Task: estimate the Tersoff (force field) result for CSi₅ (P3m1) (-0.8% (0001) biaxial strain).
Answer: volume 16.1 Å^3/atom

Q: What does mBJ give for BeCdSi2P4 (I-4)?
A: The hole eff. mass (directional harmonic avg.) is 0.392 mₑ.

Task: estimate the PET-MAD-S 1.6 (machine-learned potential) result for F₆KLaSr (P3) (remark: doubtful).
Answer: E_form -4.13 eV per atom

Q: What does r²SCAN give for Bi2Si2O7 (C2/m) (at 3 GPa)?
A: The wavenumber of the lowest-lying optical phonon at the Brillouin zone centre (negative if imaginary) is 59.61 cm-1, the one-third of the trace of the high-frequency dielectric tensor is 3.994 and the isotropically averaged refractive index n(λ → ∞) is 1.998.

Task: estimate the r²SCAN result for LiTe₂Y (P3m1).
Answer: E_form -1.54 eV per atom

Task: estimate the PBEsol result for GeSi3 (P-4m2) (+1.5% biaxial strain in the (001) plane).
Answer: strain-induced change in total energy 4.445 meV per atom and average of the two in-plane principal stresses (tension taken as positive) 2.294 GPa

Q: What does PET-OMat-S (machine-learned potential) give for P₂V₃Zr (I4mm)?
A: The wavenumber of the lowest-lying optical phonon at the Brillouin zone centre (negative if imaginary) is 137.8 cm-1.

Q: What does r²SCAN give for MoPtTiV (F-43m)?
A: The volume is 14.7 Å^3/atom.